compound; system; functional; remark; result
clean Ru(0001) surface; N atom (bonded to 2 C and W, and to Ru of the surface) of intact adsorbed W(NtBu)2(NMe2)2, adsorbed at an areal density of 0.63/nm²; RPBE ΔSCF on r2SCAN+rVV10 geometries; "not checked against measurements; partly dissociated, with a bond stretched by over 18%; at best metastable, as a reacted form is lower"; core-level N 1s binding-energy shift (relative to N bonded to 2 C and W in gaseous W(NtBu)2(NMe2)2, after adding the adsorbate-free surface's work function) -0.32 eV
P-substituted InGaZnO4 (R3m, 11.1% of the Ga sublattice, 1.4×10²¹ cm⁻³); crystal with separate Ga and Zn layers, neutral dopants in a periodic supercell, undoped r2SCAN lattice parameters, Cs site symmetry, without SOC; DFT (r2SCAN); not checked against measurements; calculated energy gap of the pure host crystal 1.749 eV